Simulation summary

| formula | space group | case | functional | remark | result | expt. |
|---|---|---|---|---|---|---|
| Ca<sub>2</sub>AgAs | #225 | - | PBEsol+D3 | - | lowest q = 0 optical phonon frequency ν<sub>opt</sub> (minus sign if imaginary) 87.92 1/cm | - |
| Gd<sub>3</sub>GaC | #221 | - | HSE03 | - | theoretical band gap 0.0 eV | - |
| Ca<sub>2</sub>HgZnS<sub>4</sub> | #160 | - | DFT (LDA) | doubtful: it includes the strain energy of another functional's geometry | formation enthalpy -1.2 eV atom⁻¹ | - |
| Ga<sub>2</sub>Te<sub>2</sub>Se | #109 | - | WC | - | formation enthalpy -0.3 eV atom⁻¹ | - |
| Hf<sub>4</sub>SnC<sub>2</sub>Se | #187 | - | MACE-MPA-0 (machine-learned potential) | - | formation enthalpy -1.0 eV atom⁻¹ | - |
| KRbNaInF<sub>6</sub> | #216 | - | N12-SX | - | theoretical band gap 7.7 eV | - |
| Ni<sub>2</sub>AuSn<sub>2</sub> | #156 | at p = 3 GPa | HSE12 | - | theoretical band gap 0.0 eV | - |
| vacancy-ordered double perovskite cesium hexabromostannate | - | - | DFT (r2SCAN) | - | atomic volume 37 Å³/atom | - |
| ScTiCo<sub>4</sub> | #216 | - | DFT (PBEsol) | - | bulk elastic modulus 204 GPa | - |
| Y<sub>6</sub>Al<sub>2</sub>O | #225 | - | hybrid DFT (HSE06) | doubtful: the average over energy may be far from the value at the Fermi level itself, and can even change the other way | density of states within about 0.2 eV of the Fermi energy 0.681 states/eV per atom | - |
| Mg<sub>2</sub>Cd<sub>3</sub>Te<sub>5</sub> | #160 | - | DFT (r2SCAN) | - | cell parameter a 4.615 Å; unit-cell parameter c 56.37 Å; D<sub>calc</sub> 4.905 g/cm3; average distance from each atom to its closest neighbor 2.816 Å | - |
| In<sub>3</sub>GaP<sub>2</sub>Sb<sub>2</sub> | #5 | - | hybrid DFT (HSE06) | - | D<sub>calc</sub> 5.252 g/cm3; average distance from each atom to its closest neighbor 2.530 Å; cell parameter a 13.54 Å; unit-cell parameter b 6.129 Å; unit-cell parameter c 6.118 Å; cell angle beta (conventional cell) 116.3 degrees | - |
| yttrium nickel borocarbide | #139 | +2.4% biaxial (100) strain at constant perpendicular cell length | DFT (PBEsol) | - | theoretical band gap 0.0 eV | unstrained YNi2B2C (I4/mmm): band gap = 0 eV (a metal, no gap) |
| YGaO2S | P4mm | - | DFT (PBEsol) | - | ω<sub>max</sub>(Γ) of the simulation cell 641.9 1/cm | - |
| TiZr3SSe7 | P3m1 | +0.5% biaxial strain in the (0001) plane | HISS+SOC | - | theoretical band gap 0.9 eV | - |
| SrCa4O5 | C2/m | +0.8% biaxial strain in the (001) plane | DFT (PBEsol) | without LO-TO splitting | highest phonon wavenumber at q = 0 (without LO–TO splitting) 464 1/cm | - |